compound, system, functional, distance between the W and Cl atoms of the bond being broken [Å], MBO(W–Cl) for the breaking bond, distance between the H and N atoms of the bond being broken [Å], MBO(H–N) for the breaking bond, r_W–N (forming bond) [Å], Mayer bond order of the forming W-N bond
saddle point of the gas-phase WCl6 + HN(CH3)2 → W(N(CH3)2)Cl5 + HCl protolysis step, on the S = 0 spin surface, ωB97X-D3(BJ), 3.51, 0.27, 1.14, 0.60, 2.18, 0.72